DFT results

amorphous Ta2O5, one H2 molecule, at one cell's lowest site, centred 2.5 Å from the nearest atom of the undisturbed glass, closest contact H to O 2.18 Å, at rest by r2SCAN+rVV10 (remark: a learned potential made the glass) => q_Bader(molecule) 0.00 e, intramolecular bond length 0.749 angstrom, Δr_max of the host atoms 0.16 angstrom, glass-network distortion energy ΔE_dist 0.03 eV
densified non-crystalline SiO₂, one NH3 molecule, at one cell's bottleneck, in a ring of 10 Si and 10 O atoms, centred 1.52 Å from the nearest atom of the undisturbed glass, closest contact H to O 1.79 Å, at the transition state by r2SCAN+rVV10 (remark: the glass is a bond-switching model; one of the path's saddles is unconfirmed, so the barrier may be too low; a lower path may be missing) => q_Bader(molecule) 0.04 e, internuclear distance of the longest bond in the molecule 1.024 angstrom, Δr_max of the host atoms 0.90 angstrom, glass-network distortion energy ΔE_dist 2.63 eV
SiOCN glass (H atomic fraction 11%, model stoichiometry Si₄₀O₄₀N₁₈C₁₀H₁₄), one NH3 molecule, at one cell's lowest site, centred 2.4 Å from the nearest atom of the undisturbed glass, closest contact H to O 2.04 Å, at rest by r2SCAN+rVV10 (remark: the glass is a bond-switching model) => q_Bader(molecule) 0.06 e, internuclear distance of the longest bond in the molecule 1.026 angstrom, Δr_max of the host atoms 0.31 angstrom, glass-network distortion energy ΔE_dist 0.79 eV
Si₃₀C₁₀O₅₅H₃₀ supercell representing OSG (SiCOH) with 1 terminal methyl per 3 Si, one H2 molecule, at one cell's bottleneck, centred 2.01 Å from the nearest atom of the undisturbed glass, closest contact H to H 2.19 Å, at the transition state by r2SCAN+rVV10 (remark: the glass is a bond-switching model) => q_Bader(molecule) 0.00 e, intramolecular bond length 0.743 angstrom, Δr_max of the host atoms 0.30 angstrom, glass-network distortion energy ΔE_dist 0.02 eV
amorphous SiO2 with one OH group to six Si (modelled as Si36O75H6), one H2O molecule, at one cell's bottleneck, in a ring of 7 Si and 7 O atoms, centred 1.8 Å from the nearest atom of the undisturbed glass, closest contact H to O 1.76 Å, at the transition state by r2SCAN+rVV10 (remark: the glass is a bond-switching model; a lower path may be missing) => q_Bader(molecule) -0.03 e, internuclear distance of the longest bond in the molecule 0.982 angstrom, Δr_max of the host atoms 0.54 angstrom, glass-network distortion energy ΔE_dist 1.81 eV
TiO₂ in non-crystalline form, one H2 molecule, at one cell's bottleneck, in a ring of 5 Ti and 5 O atoms, centred 1.64 Å from the nearest atom of the undisturbed glass, closest contact H to O 1.85 Å, at the transition state by r2SCAN+rVV10 (remark: a learned potential made the glass; for the intact gas, which may also react with the glass; a lower path may be missing) => q_Bader(molecule) 0.00 e, intramolecular bond length 0.749 angstrom, Δr_max of the host atoms 0.53 angstrom, glass-network distortion energy ΔE_dist 0.58 eV
phosphosilicate glass (PSG) with P:Si = 1:8 (Si₃₂P₄O₇₄ model), one triplet O2 molecule, at one cell's bottleneck, in a ring of 6 Si, 1 P and 7 O atoms, centred 1.99 Å from the nearest atom of the undisturbed glass, closest contact O to O 2.48 Å, at the transition state by r2SCAN+rVV10 (remark: the glass is a bond-switching model; the search can miss sites where the gas takes an electron or reacts) => q_Bader(molecule) -0.02 e, on-molecule spin as a fraction of the free-molecule spin (S/S_free) 0.98, intramolecular bond length 1.225 angstrom, Δr_max of the host atoms 0.59 angstrom, glass-network distortion energy ΔE_dist 0.49 eV
a-SiOₓ (x = 1.75, Si₄₀O₇₀ model), one H2O molecule, at one cell's bottleneck, in a ring of 11 Si and 9 O atoms, centred 2.03 Å from the nearest atom of the undisturbed glass, closest contact H to O 1.68 Å, at the transition state by r2SCAN+rVV10 (remark: the glass is a bond-switching model) => q_Bader(molecule) -0.02 e, internuclear distance of the longest bond in the molecule 0.967 angstrom, Δr_max of the host atoms 0.61 angstrom, glass-network distortion energy ΔE_dist 0.54 eV
a-C:H (36 at.% H, C₉₆H₅₄), one HCl molecule, at one cell's bottleneck, in a ring of 27 C atoms, centred 1.48 Å from the nearest atom of the undisturbed glass, closest contact H to C 1.45 Å, at the transition state by r2SCAN+rVV10 (remark: the glass is a bond-switching model; for the intact gas, which may also react with the glass) => q_Bader(molecule) -0.13 e, intramolecular bond length 1.348 angstrom, Δr_max of the host atoms 0.89 angstrom, glass-network distortion energy ΔE_dist 1.13 eV
SiBCN glass (H atomic fraction 8%, model stoichiometry Si₂₈B₂₄N₅₄C₈H₁₀), one H2 molecule, at one cell's bottleneck, in a ring of 4 Si, 3 B and 7 N atoms, centred 1.89 Å from the nearest atom of the undisturbed glass, closest contact H to N 1.93 Å, at the transition state by r2SCAN+rVV10 (remark: the glass is a bond-switching model; for the intact gas, which may also react with the glass) => q_Bader(molecule) -0.04 e, intramolecular bond length 0.738 angstrom, Δr_max of the host atoms 0.41 angstrom, glass-network distortion energy ΔE_dist 0.32 eV
OSG network (SiCOH) of composition Si₃₂C₁₆O₄₈H₃₂ whose bridging units are 25% CH₂, one HF molecule, at one cell's bottleneck, in a ring of 9 Si, 3 C and 6 O atoms, centred 1.52 Å from the nearest atom of the undisturbed glass, closest contact F to H 2.17 Å, at the transition state by r2SCAN+rVV10 (remark: the glass is a bond-switching model) => q_Bader(molecule) -0.02 e, intramolecular bond length 0.938 angstrom, Δr_max of the host atoms 1.22 angstrom, glass-network distortion energy ΔE_dist 0.19 eV
porous OSG (SiCOH) network of composition Si₂₇C₁₈O₄₅H₅₄ with three Si atoms for every two methyl groups, one HCl molecule, at one cell's bottleneck, centred 3.06 Å from the nearest atom of the undisturbed glass, closest contact H to H 2.10 Å, at the transition state by r2SCAN+rVV10 (remark: the glass is a bond-switching model; a lower path may be missing; the top is approximate, as no saddle converged) => q_Bader(molecule) 0.00 e, intramolecular bond length 1.282 angstrom, Δr_max of the host atoms 0.29 angstrom, glass-network distortion energy ΔE_dist 0.02 eV
amorphous Si4O5N2, one H2 molecule, at one cell's bottleneck, in a ring of 6 Si, 3 N and 3 O atoms, centred 2.02 Å from the nearest atom of the undisturbed glass, closest contact H to O 2.31 Å, at the transition state by r2SCAN+rVV10 (remark: a learned potential made the glass) => q_Bader(molecule) -0.01 e, intramolecular bond length 0.740 angstrom, Δr_max of the host atoms 0.34 angstrom, glass-network distortion energy ΔE_dist 0.19 eV
hydrogenated a-SiC containing 42 atom % H (Si₄₀C₄₄H₆₀ supercell), one CH4 molecule, at one cell's bottleneck, centred 1.52 Å from the nearest atom of the undisturbed glass, closest contact H to H 1.77 Å, at the transition state by r2SCAN+rVV10 (remark: the glass is a bond-switching model; a lower path may be missing) => q_Bader(molecule) 0.00 e, internuclear distance of the longest bond in the molecule 1.089 angstrom, Δr_max of the host atoms 1.27 angstrom, glass-network distortion energy ΔE_dist 0.61 eV
amorphous HfSiO4, one H2O molecule, at one cell's bottleneck, in a ring of 7 Si and 7 O atoms, centred 2.25 Å from the nearest atom of the undisturbed glass, closest contact H to O 2.01 Å, at the transition state by r2SCAN+rVV10 (remark: a learned potential made the glass; for the intact gas, which may also react with the glass; one of the path's saddles is unconfirmed, so the barrier may be too low; a lower path may be missing) => q_Bader(molecule) 0.01 e, internuclear distance of the longest bond in the molecule 0.973 angstrom, Δr_max of the host atoms 0.50 angstrom, glass-network distortion energy ΔE_dist 0.53 eV
FSG dielectric (SiOF) with [F] = 7 at.% (Si₃₆F₈O₆₈), one HF molecule, at one cell's bottleneck, centred 2.65 Å from the nearest atom of the undisturbed glass, closest contact H to O 2.19 Å, at the transition state by r2SCAN+rVV10 (remark: the glass is a bond-switching model; the gas only turns or shifts at the saddle) => q_Bader(molecule) -0.03 e, intramolecular bond length 0.937 angstrom, Δr_max of the host atoms 0.15 angstrom, glass-network distortion energy ΔE_dist 0.07 eV
OSG (SiCOH) with one methyl group per Si atom (modeled as Si₂₂C₂₂O₃₃H₆₆), one N2 molecule, at one cell's bottleneck, centred 1.54 Å from the nearest atom of the undisturbed glass, closest contact N to H 2.46 Å, at the transition state by r2SCAN+rVV10 (remark: the glass is a bond-switching model; the gas only turns or shifts at the saddle; the top is approximate, as no saddle converged) => q_Bader(molecule) -0.02 e, intramolecular bond length 1.112 angstrom, Δr_max of the host atoms 2.17 angstrom, glass-network distortion energy ΔE_dist 0.47 eV
hydrogenated amorphous silicon, with 10% H (modelled as H12Si108), one NO molecule, at one cell's lowest site, centred 2.22 Å from the nearest atom of the undisturbed glass, closest contact N to H 2.40 Å, at rest by r2SCAN+rVV10 (remark: a learned potential made the glass; the search can miss sites where the gas takes an electron or reacts; for the intact gas, which may also react with the glass) => q_Bader(molecule) -0.14 e, on-molecule spin as a fraction of the free-molecule spin (S/S_free) 0.92, intramolecular bond length 1.172 angstrom, Δr_max of the host atoms 0.25 angstrom, glass-network distortion energy ΔE_dist 0.06 eV
amorphous hydrogenated silicon carbonitride (a-SiCN:H) containing 39 at.% hydrogen (Si₃₆N₂₂C₂₈H₅₄ model), one NH3 molecule, at one cell's lowest site, centred 2.35 Å from the nearest atom of the undisturbed glass, closest contact N to H 2.24 Å, at rest by r2SCAN+rVV10 (remark: the glass is a bond-switching model) => q_Bader(molecule) 0.01 e, internuclear distance of the longest bond in the molecule 1.021 angstrom, Δr_max of the host atoms 0.11 angstrom, glass-network distortion energy ΔE_dist 0.02 eV
amorphous GeS2, one H2 molecule, at one cell's lowest site, centred 3.12 Å from the nearest atom of the undisturbed glass, closest contact H to S 2.98 Å, at rest by r2SCAN+rVV10 (remark: a learned potential made the glass) => q_Bader(molecule) -0.02 e, intramolecular bond length 0.749 angstrom, Δr_max of the host atoms 0.14 angstrom, glass-network distortion energy ΔE_dist 0.01 eV
Si₂₈B₆P₄O₇₅ glass (a borophosphosilicate with Si, B and P in the atomic proportions 14:3:2), one CO2 molecule, at one cell's bottleneck, in a ring of 4 Si, 1 B, 2 P and 7 O atoms, centred 1.7 Å from the nearest atom of the undisturbed glass, closest contact C to O 2.40 Å, at the transition state by r2SCAN+rVV10 (remark: the glass is a bond-switching model) => q_Bader(molecule) -0.04 e, internuclear distance of the longest bond in the molecule 1.170 angstrom, Δr_max of the host atoms 0.73 angstrom, glass-network distortion energy ΔE_dist 0.85 eV
a-SiOₓ (x = 1.5, Si₄₄O₆₆ model), one H2 molecule, at one cell's bottleneck, in a ring of 10 Si and 9 O atoms, centred 2.51 Å from the nearest atom of the undisturbed glass, closest contact H to O 2.22 Å, at the transition state by r2SCAN+rVV10 (remark: the glass is a bond-switching model) => q_Bader(molecule) 0.00 e, intramolecular bond length 0.743 angstrom, Δr_max of the host atoms 0.10 angstrom, glass-network distortion energy ΔE_dist 0.02 eV
amorphous InGaZnO4, one H2 molecule, at one cell's lowest site, centred 2.5 Å from the nearest atom of the undisturbed glass, closest contact H to O 2.20 Å, at rest by r2SCAN+rVV10 (remark: a learned potential made the glass; for the intact gas, which may also react with the glass) => q_Bader(molecule) -0.01 e, intramolecular bond length 0.757 angstrom, Δr_max of the host atoms 0.07 angstrom, glass-network distortion energy ΔE_dist 0.02 eV
amorphous hydrogenated silicon carbonitride (a-SiCN:H) containing 21 at.% hydrogen (Si₄₆N₃₂C₂₆H₂₈ model), one NH3 molecule, at one cell's bottleneck, in a ring of 11 Si, 5 C and 6 N atoms, centred 1.79 Å from the nearest atom of the undisturbed glass, closest contact H to N 1.85 Å, at the transition state by r2SCAN+rVV10 (remark: the glass is a bond-switching model; for the intact gas, which may also react with the glass) => q_Bader(molecule) -0.03 e, internuclear distance of the longest bond in the molecule 1.023 angstrom, Δr_max of the host atoms 1.37 angstrom, glass-network distortion energy ΔE_dist 0.54 eV